DFT results

WV2MoO10 [P-4], sheet, 1 layer / PBE (remark: doubtful: it includes the strain energy of another functional's geometry) / E$_{form}$ -2.1 eV atom⁻¹
NbWAl$_6$ [Cmmm], neutral Al$_{\mathrm{Nb}}$ defect, supercell size: 32 atoms, reference: pure elements / LDA (remark: doubtful: it includes the strain energy of another functional's geometry) / formation energy E$_f$ 2.4 eV
(110) Hf$_5$C$_2$N$_3$ surface [I4/mmm], 9.1 Å thick / PBEsol / density of states within about 0.2 eV of the Fermi energy 0.199 states/eV per atom
Li$_2$ZrTeO$_6$ [R3], neutral V$_{\mathrm{O}}$ defect (3-fold site), 40-site supercell / PBE / mean outward displacement of first-shell atoms from the defect site 0.115 Å / maximum change in position of a host atom 0.959 Å
SiGe$_2$N$_4$ [P2$_1$/m], Al$_{\mathrm{Si}}$ defect, site fraction 1/4 / PBE / lattice parameter along the a axis 7.991 Å / b-axis length 3.060 Å / cell length c 8.033 Å / average distance from the impurity site to the 4 nearest atoms 1.856 Å / relative change in volume per atom 1.744 %
Ba$_2$SrCaTi$_4$O$_{12}$ [I4/mmm] / MACE-MPA-0 (machine-learned potential) / compression modulus 174 GPa
Pd$_2$TeSe$_3$, isolated sheet / PET-OMAD-S (machine-learned potential) / E$_{form}$ -0.2 eV atom⁻¹
SnSiTe [P4/nmm], sheet, 1 layer / r2SCAN+rVV10 / work function Φ 5.1 eV